Calculated properties

| crystal | system | theory | remark | core-level O 1s binding-energy shift (relative to its element's mean in the defect-free film) [eV] |
|---|---|---|---|---|
| amorphous oxide of Ga and Zn in the atomic ratio 1:5 | O atom (neighbours Ga at 1.84 Å (which has 4 O), Zn at 1.98 Å (4 O), Zn at 2.06 Å (4 O), Zn at 2.09 Å (4 O); 3.83 Å from the defect) at interstitial H (charge -1; as H on metal; nearest metals Zn at 1.6 Å, Zn at 1.7 Å, Ga at 3.3 Å, Zn at 3.4 Å and Zn at 3.5 Å) | LAK ΔSCF on r2SCAN geometries | not checked against measurements; a learned potential made the glass; usually not the lowest form at this charge; includes a lasting rearrangement of the glass; without the cell's charged background, about 0.2 eV higher per unit of positive charge | 0.44 |